First-principles data

Within PBE, the (100) surface plane of I2 K4 O1 (I4/mmm) (film thickness 10.7 Å) is found to have a mean distance to the nearest neighbour of 2.894 Å, a distance between the film's outermost nuclei of 8.348 Å and a shortest distance between two atoms of 2.545 Å.

Within revTPSS, Ga1 O3 Ti1 (R3c) is found to have a density of states within about 0.4 eV of the Fermi level of 0.505 states/eV per atom, a spin polarisation near the Fermi level of 95.86 % and a largest spin moment on one atom of 0.852 μB.

The (111) surface of antifluorite Li2S (Fm-3m) (16.5 Å film) was studied in PW91 (remark: doubtful: it includes the strain energy of another functional's geometry), where its surface energy equals 0.34 J/m2.

S substituting for Br in H2Cd2O2BrCl (P3m1) (25% S) was studied in PBEsol (remark: doubtful), where its net spin moment of the cell equals 0.375 μB and its largest spin moment on one atom equals 0.178 μB.